{"formula": "ScTiP2", "sg": "P4/mmm", "xc": "PET-OMAD-S (machine-learned potential)", "lowest optical phonon frequency at Γ (imaginary shown as negative) [cm-1]": 142.5}
{"formula": "beta-V2O5", "sg": "P21/m, no. 11", "case": "biaxially strained by +2% in the (001) plane, cell otherwise fixed", "xc": "r2SCAN+D3(BJ)", "mean NN distance [Å]": 1.708, "shortest V–neighbor distance in the first coordination shell [Å]": 1.576, "distance from V to its farthest first-shell neighbor [Å]": 1.886}
{"formula": "Ga6AlP6Sb", "sg": "R3m, no. 160", "xc": "r2SCAN", "crystallographic density Dx [g/cc]": 4.173, "mean NN distance [Å]": 2.375, "a-axis lattice constant [Å]": 3.924, "c-axis lattice parameter [Å]": 67.42, "avg. NN distance at the P site (4 neighbors) [Å]": 2.383}
{"formula": "Hg2Zn4SeTe5", "sg": "P3m1, no. 156", "xc": "HSE06", "calculated energy band gap [eV]": 0.59}